Simulation summary

According to PET-OMat-S (machine-learned potential), Nb2MoRu9 (P4/mmm) has a formation energy from the elements of -0.07 eV atom⁻¹.
According to DFT-r2SCAN, Al2C6Ta7Ti (P3m1, trigonal) (-1% biaxial strain in the (0001) plane) has a density of electronic states g(E) within roughly 0.4 eV on either side of the Fermi level of 0.243 states/eV per atom, an energy difference ΔE with respect to the unstrained lattice of 4.204 meV per atom and a mean in-plane stress σ∥ (positive = tensile) of -5.264 GPa.
At the GFN1-xTB (tight binding) level, B2NAs (P-4m2) shows a wavenumber of the lowest-lying optical phonon at the Brillouin zone centre (negative if imaginary) of 310.7 cm^-1.
At the PBE+U level, Ca2IrMnO6 (P21/c) shows a formation energy from the elements of -2.33 eV atom⁻¹.